Computed values

RPBE on rescaled r2SCAN geometries run on tantalum heminitride in P-31m, point defect B(i), alternative local-minimum site for B (6 Ta, 1 N neighbours, host N displaced off lattice), 2.09 Å from the nearest ideal Ta position (remark: not checked against measurements; the lowest interstitial has a host atom off its site, which may take a high barrier to reach) finished: relative energy above the r2SCAN lowest-energy site, where B has 6 Ta nearest neighbors and host N atoms are relaxed off their lattice sites, no ZPE = 0.08 eV
PBEsol on rescaled r2SCAN geometries run on tungsten hemicarbide in P-31m, point defect N(i), competing low-energy geometry, N_C plus the kicked-out C in an off-lattice position, N coordination: 6 W + 1 C, d(N–nearest ideal C site) = 0.23 Å (remark: not checked against measurements; the lowest interstitial has a host atom off its site, which may take a high barrier to reach) finished: relative energy above the r2SCAN lowest-energy site, where N has 6 W nearest neighbors and host C atoms are relaxed off their lattice sites, no ZPE = 0.11 eV
RPBE on rescaled r2SCAN geometries run on niobium trialuminide in I4/mmm, point defect Cl(i), alternative low-energy configuration, Cl coordinated to 3 Al and 2 Nb, 1.35 Å from the closest Al site of the defect-free lattice (remark: not checked against measurements) finished: ZPE-uncorrected site energy measured from the r2SCAN-preferred chlorine site (coordination of 5 Al and 1 Nb) = 0.14 eV
RPBE on rescaled r2SCAN geometries run on dititanium nitride in P42/mnm, point defect Cl(i), alternative low-energy configuration, Cl coordinated to 6 Ti and 2 N, 1.77 Å from the closest Ti site of the defect-free lattice (remark: not checked against measurements; the lowest interstitial has a host atom off its site, which may take a high barrier to reach) finished: relative energy above the r2SCAN lowest-energy site, where Cl has 6 Ti nearest neighbors and host N atoms are relaxed off their lattice sites, no ZPE = 0.12 eV